compound  symmetry  case  functional  remark  E_f [eV]
Cd5Se4Te  I-4  V_{Cd}⁰ center (next to 4 Se), 30-atom cell, from the pure elements  DFT-PBEsol  -  3.2
Y3PtAuAgIn3  P3  Y_{i}⁰ center, 27-atom cell, from the pure elements  DFT-r2SCAN  -  3.9
Ge7S2Te5  Cm  S_{Te}⁰ center (site 1 of 5), 56-atom cell, from the pure elements  rev-vdW-DF2  doubtful: it includes the strain energy of another functional's geometry  -0.5
Pb5Sn2Se7 (lead tin selenide)  P-1  V_{Se}⁰ center (next to 5 Pb and 1 Sn), 28-atom cell, from the pure elements  vdW-DF3-opt1  doubtful: it includes the strain energy of another functional's geometry  2.3
Pt3CuAl6 intermetallic  P3m1  Pt_{i}⁰ center, 40-atom cell, from the pure elements  PET-OMat-S (machine-learned potential)  -  -1.6
AgRhF5 (silver rhodium fluoride)  C2/c  V_{F}⁰ center (site 2 of 3), 28-atom cell, from the pure elements  DFT-HSE06  doubtful: it includes the strain energy of another functional's geometry  2.1
Ta4Pt intermetallic  I4/m  Ta_{Pt}⁰ center, 25-atom cell, Ta-rich  r²SCAN+rVV10+SOC  -  -0.3
Sn3GeSi2N8  R3m  V_{N}⁰ center (next to 1 Ge), 28-atom cell, from the pure elements  DFT-r2SCAN  -  2.1
NbW3S6Se2  Imm2  V_{S}⁰ center (next to 1 Nb and 2 W), 24-atom cell, from the pure elements  rev-vdW-DF2  doubtful: it includes the strain energy of another functional's geometry  3.4
SrMoNiP2 (strontium molybdenum nickel phosphide)  I-4m2  Mo_{Ni}⁰ center, 25-atom cell, from the pure elements  MS-B86bl  doubtful: it includes the strain energy of another functional's geometry  1.1
ScNi6P4 (scandium nickel phosphide)  P-6m2  Sc_{Ni}⁰ center (4-fold site), 33-atom cell, from the pure elements  DFT-HSE06  doubtful: it includes the strain energy of another functional's geometry  0.8
NbW2MoCo8 intermetallic  P-4m2  V_{Co}⁰ center (site 1 of 2), 24-atom cell, from the pure elements  DFT-r2SCAN  -  1.9
RbO4Br  Pnma  H_{i}⁰ center, 48-atom cell, from the pure elements  rev-vdW-DF2  doubtful: it includes the strain energy of another functional's geometry  -0.7
ZrPd14In intermetallic  P4/mmm  Zr_{Pd}⁰ center (site 2 of 5), 32-atom cell, from the pure elements  DFT (LDA)  doubtful: it includes the strain energy of another functional's geometry  -3.6
MnB2GeO6  R-3  neutral Mn vacancy, 40-atom cell, from the pure elements  DFT-r2SCAN  -  5.6
Ta3Nb2TiC6 (tantalum niobium titanium carbide)  P1  V_{C}⁰ center (site 5 of 6), 24-atom cell, from the pure elements  SCAN+rVV10  doubtful: it includes the strain energy of another functional's geometry  0.7
GeTe (germanium monotelluride)  -  V_{Ge}⁰ center in a sheet, 36-atom cell, Ge-rich  DFT-PBEsol  -  1.1
Sc4GeAsTe2  P2/m  neutral Sc vacancy (next to 2 As, 1 Ge and 3 Te), 32-atom cell, from the pure elements  DFT-HSE06  doubtful: it includes the strain energy of another functional's geometry  2.6
CaTl3 intermetallic  Pm-3m  B_{i}⁰ center, 32-atom cell, Ca-rich  DFT (LDA)  doubtful: it includes the strain energy of another functional's geometry  2.3
Zr4RhGa  I422  neutral Rh vacancy, 24-atom cell, from the pure elements  BLYP  doubtful: it includes the strain energy of another functional's geometry  2.2
Mg3Cd2Zn3O8 (magnesium cadmium zinc oxide)  P3m1  Zn_{Mg}⁰ center (site 3 of 3), 48-atom cell, from the pure elements  vdW-DF2  doubtful: it includes the strain energy of another functional's geometry  2.9
LaZn5Ga7 intermetallic  C2  O_{i}⁰ center, 26-atom cell, from the pure elements  r²SCAN+rVV10  -  -2.3
Mg3Y3Au2Cu intermetallic  P31m  V_{Au}⁰ center, 27-atom cell, from the pure elements  PET-MAD-S 1.6 (machine-learned potential)  -  2.4
Sr2CaIr  Pnma  neutral Ir vacancy, 32-atom cell, from the pure elements  PET-OMat-S (machine-learned potential)  -  0.8